rhombohedral Pb2P2Se6 (R-3) | r2SCAN | formation enthalpy -0.39 eV/atom
trigonal CaYInTe3 (P3m1) | r2SCAN | formation enthalpy -1.38 eV/atom
cubic TiTaReOs (F-43m) | HSE06 | formation enthalpy -0.73 eV/atom
Ca2Bi (I4/mmm) | r2SCAN+rVV10 | formation enthalpy -0.94 eV/atom
orthorhombic Ba2AgBi (Amm2) | r2SCAN+rVV10 | formation enthalpy -0.73 eV/atom
SbO2 (Fd-3m) | r2SCAN+rVV10 | formation enthalpy -0.96 eV/atom; vs experiment: Sb2O4 (phase not stated): formation enthalpy -213 kcal/mol (298 K)
hexagonal Ti2AlB6 (P6/mmm) | r2SCAN+rVV10 | formation enthalpy -0.74 eV/atom
CuSe (P63/mmc) | HSE06+D3 | formation enthalpy -0.04 eV/atom; vs experiment: CuSe (α, P63/mmc): formation enthalpy -39.5 kJ/mol (298.15 K, direct synthesis calorimetry)
trigonal Li2Ni6RhH9 (P-3m1) | r2SCAN | formation enthalpy -0.09 eV/atom
orthorhombic Ti2MnCo3Sb3 (Imm2) | r2SCAN | formation enthalpy -0.46 eV/atom
OsIr2ZnGa2Ge2 (Pnn2) | r2SCAN | formation enthalpy -0.28 eV/atom
Li2Ag3 (I4/mmm) | r2SCAN | formation enthalpy -0.13 eV/atom
rhombohedral Cd2SiO4 (R-3) | r2SCAN0 | formation enthalpy -2.05 eV/atom
cubic ScMgCuAu (F-43m) | PBEsol | formation enthalpy -0.49 eV/atom
tetragonal Cs3CuZnTe2I2 (I-4m2) | r2SCAN | formation enthalpy -1.16 eV/atom
hexagonal Rb5CuAs2 (P63/mmc) | r2SCAN+rVV10 | formation enthalpy -0.42 eV/atom
cubic AcAlO3 (Pm-3m) | r2SCAN | formation enthalpy -3.61 eV/atom
Bi7Mo7O30 (R3) | r2SCAN+U | formation enthalpy -1.73 eV/atom
monoclinic C5H8ON2F4 (C2/c) | HSE06+D3 | formation enthalpy -0.24 eV/atom
HoCu3CrTi3O12 (R-3) | r2SCAN+U | formation enthalpy -2.54 eV/atom
rhombohedral Sn2AsTe (R-3m) | rev-vdW-DF2 | formation enthalpy -0.17 eV/atom
InGaSeS2 (Cmc21) | r2SCAN+rVV10 | formation enthalpy -0.77 eV/atom
YPd3S4 (Pm-3n) | r2SCAN | formation enthalpy -1.05 eV/atom
orthorhombic LuMgCrO4 (Imma) | r2SCAN | formation enthalpy -3.00 eV/atom
rhombohedral Mn2Al2HfON4 (R-3m) | r2SCAN | formation enthalpy -1.40 eV/atom
tetragonal Sm9Ga4 (I4/m) | r2SCAN | formation enthalpy -0.47 eV/atom
orthorhombic ThOsSe2S (Pnma) | HSE06+D3 | formation enthalpy -1.26 eV/atom
YbMg5Pd (Cmcm) | PBEsol | formation enthalpy -0.28 eV/atom
rhombohedral HfSeS (R3m) | HSE06+D3 | formation enthalpy -1.64 eV/atom
trigonal HgSe7 (P3121) | r2SCAN+rVV10 | formation enthalpy -0.05 eV/atom
hexagonal TaB2 (P63/mmc) | r2SCAN | formation enthalpy -0.29 eV/atom; vs experiment: TaB2 (P6/mmm): formation enthalpy -50.2 kcal/mol
Na3W2O7 (Cmc21) | r2SCAN+rVV10 | formation enthalpy -2.31 eV/atom